- ordered Si0.5Ge0.5 in P-6m2, No. 187, P = 1 GPa: GFN1-xTB (tight binding) (remark: doubtful: the gap is so narrow that the bands may be crossed or inverted) theoretical lowest direct bandgap 0.455 eV
- CsH2SbO4 in P21, No. 4, under biaxial strain of -2.25% in the (001) plane: mBJ theoretical lowest direct bandgap 4.993 eV